Calculated properties

rhombohedral NbV2C2 in #166 was studied in LDA, where its formation energy from the elements equals -0.55 eV per atom. Ti3Ru2In3 in P-62m was studied in PET-MAD-S 1.6 (machine-learned potential), where its formation energy from the elements equals -0.39 eV per atom. Within RPA@r²SCAN, tetragonal cesium tetrafluoroaluminate in #123 is found to have a formation energy from the elements of -3.63 eV per atom. orthorhombic SrCa3Te2S2 in #65 was studied in PET-MAD-S 1.6 (machine-learned potential), where its formation energy from the elements equals -2.13 eV per atom. Within HSE, IrNiGe2 in Pmc21 is found to have a formation energy from the elements of -0.41 eV per atom. TaIrGe in F-43m was studied in LDA (remark: doubtful: it includes the strain energy of another functional's geometry), where its formation energy from the elements equals -0.59 eV per atom. Within r²SCAN, monoclinic LiVSe3 in #8 is found to have a formation energy from the elements of -0.77 eV per atom. Within rev-vdW-DF2, trigonal AlSi2HS in #156 is found to have a formation energy from the elements of -0.36 eV per atom.